Task: estimate the r2SCAN meta-GGA result for triclinic Ca₄N₄Si (P1̄).
Answer: incompressibility 100 GPa

Q: What does r²SCAN+rVV10 give for rhombohedral B₃LiTa (R3̄m)?
A: The incompressibility is 92 GPa.